amorphous Sr0.6Y0.4O1.2/GaN gate stack by r2SCAN meta-GGA (remark: a learned potential made the glass) => gate dielectric density 4.46 g/cm³, optical dielectric constant of the insulator 3.41
P-43m Cu3TaTe4 (100) with a Fm-3m SnF3 (100) overlayer by r²SCAN+rVV10 => interfacial work of separation 0.391 J/m2, shortest distance across the interface 2.10 Å, interface dipole potential step ΔV 0.309 eV
F-43m GaSb (100) with a Pm-3m SrTiO3 (100) overlayer by r²SCAN+rVV10 => interfacial work of separation 0.771 J/m2, shortest distance across the interface 2.02 Å, interface dipole potential step ΔV -0.593 eV
monolayer GaSe on Td-MoTe2 by r²SCAN+rVV10 with HSE06 band edges (remark: this method failed a lab check: a barrier's change between two contacts, against spectra) => n-SBH 1.23 eV, p-SBH 1.76 eV
Fdd2 Sr3P4 (100) with a Pnma LaYO3 (001) overlayer, lattice match 2 by r²SCAN+rVV10 => shortest distance across the interface 1.67 Å, interface dipole potential step ΔV -1.56 eV
I-42d CuGaS2 (101) with a P-43m Cu3TaTe4 (110) overlayer by r²SCAN+rVV10 => interfacial work of separation 0.652 J/m2, shortest distance across the interface 2.16 Å, interface dipole potential step ΔV -0.997 eV
Cmcm Ta3N5 (001) with a P-3m1 PtTe2 (0001) overlayer by r²SCAN+rVV10 (remark: this method failed a lab check: work of separation) => interfacial work of separation 0.592 J/m2
Immm Nb3B4(001) on I4/mcm Ba3SiO5(001) by r²SCAN+rVV10 => shortest distance across the interface 1.87 Å, interface dipole potential step ΔV 3.61 eV